DFT results

Calculations on D022-TiGa3 (I4/mmm, no. 139) with DFT (LDA) yield a density of states within about 0.2 eV of the Fermi level of 0.346 states/eV per atom and a mean Fermi velocity of 5.644 10⁵ m/s.
With SOGGA, we obtain for ordered W0.5Mo0.5Ru (P4/mmm, no. 123) a density of states within about 0.2 eV of the Fermi level of 0.999 states/eV per atom and a mean Fermi velocity of 5.284 10⁵ m/s.